{"compound": "monoclinic TiPt2S3Se3", "space_group": "Cm", "method": "r2SCAN+D3(BJ)", "shortest center-to-vertex distance in the S coordination polyhedron [Å]": 2.329, "longest S–X distance (X = first-shell neighbor) [Å]": 2.519}
{"compound": "monoclinic SnPtS2Se2", "space_group": "C2/m", "method": "r2SCAN+D3(BJ)", "shortest center-to-vertex distance in the S coordination polyhedron [Å]": 2.413, "longest S–X distance (X = first-shell neighbor) [Å]": 2.566}
{"compound": "monoclinic Cu2ZnGeTe3S", "space_group": "Cm", "method": "r2SCAN", "shortest center-to-vertex distance in the S coordination polyhedron [Å]": 2.270, "longest S–X distance (X = first-shell neighbor) [Å]": 2.386}
{"compound": "monoclinic Mg6SSe2Te3", "space_group": "Pm", "method": "r2SCAN", "shortest center-to-vertex distance in the S coordination polyhedron [Å]": 2.482, "longest S–X distance (X = first-shell neighbor) [Å]": 2.532}
{"compound": "monoclinic Zr2TiSSe5", "space_group": "Cm", "method": "r2SCAN+D3(BJ)", "shortest center-to-vertex distance in the S coordination polyhedron [Å]": 2.431, "longest S–X distance (X = first-shell neighbor) [Å]": 2.544}
{"compound": "monoclinic Mo2S2SeTe", "space_group": "Cm", "method": "r2SCAN+D3(BJ)", "shortest center-to-vertex distance in the S coordination polyhedron [Å]": 2.410, "longest S–X distance (X = first-shell neighbor) [Å]": 2.420}
{"compound": "HfZr2S2Se2Te2", "space_group": "Cm", "method": "r2SCAN+D3(BJ)", "shortest center-to-vertex distance in the S coordination polyhedron [Å]": 2.497, "longest S–X distance (X = first-shell neighbor) [Å]": 2.586}
{"compound": "LuScIn4S8", "space_group": "C2/m", "method": "r2SCAN", "shortest center-to-vertex distance in the S coordination polyhedron [Å]": 2.549, "longest S–X distance (X = first-shell neighbor) [Å]": 2.696}
{"compound": "monoclinic Al2S2IBr", "space_group": "Cm", "method": "HSE06+D3", "shortest center-to-vertex distance in the S coordination polyhedron [Å]": 2.305, "longest S–X distance (X = first-shell neighbor) [Å]": 2.312}
{"compound": "monoclinic CdZn5SSe5", "space_group": "Cm", "method": "PBEsol", "shortest center-to-vertex distance in the S coordination polyhedron [Å]": 2.317, "longest S–X distance (X = first-shell neighbor) [Å]": 2.367}
{"compound": "monoclinic Hg2Zn4TeSSe4", "space_group": "C2", "method": "HSE06", "shortest center-to-vertex distance in the S coordination polyhedron [Å]": 2.356, "longest S–X distance (X = first-shell neighbor) [Å]": 2.611}
{"compound": "orthorhombic LiGaSeS", "space_group": "I2_12_12_1", "system": "(001) biaxial strain, ε_∥ = +1.5%, ε_⊥ = 0", "method": "r2SCAN", "remark": "doubtful: two programs disagree under PBEsol", "shortest center-to-vertex distance in the S coordination polyhedron [Å]": 2.306}
{"compound": "monoclinic Cs2SrMg2S4", "space_group": "C2/m", "method": "HSE06", "shortest center-to-vertex distance in the S coordination polyhedron [Å]": 2.386, "longest S–X distance (X = first-shell neighbor) [Å]": 2.511}